Simulation summary

We ran GAM on AlGaSe4 (space group P1) (remark: doubtful: it includes the strain energy of another functional's geometry) and found that its E_mix (ref. GaSe2 and AlSe2, both P-1) is 1.594 meV atom⁻¹.